{"compound": "C10H8BrSb3O2", "space_group": "P21/m, #11", "method": "B1WC", "calculated minimum direct energy gap [eV]": 0.966}
{"compound": "Fe2BeSi", "space_group": "P4/mmm, #123", "method": "PBEsol", "magnetization M [Bohr magnetons per atom]": 0.29}
{"compound": "MoWAs2Br2", "space_group": "P3m1, #156", "system": "-1% biaxial strain parallel to (0001)", "method": "r²SCAN+D3(BJ)", "calculated VBM–CBM gap [eV]": 0.66}
{"compound": "Al4Au3Ba2As", "space_group": "P-4m2, #115", "method": "r2SCAN", "formation energy per atom [eV per atom]": -0.66}